TPSS run on In4TeN3 (space group Pm-3m) (remark: doubtful: it includes the strain energy of another functional's geometry) finished: energy of mixing from InTe and InN in the Fm-3m structure = 776.8 meV/atom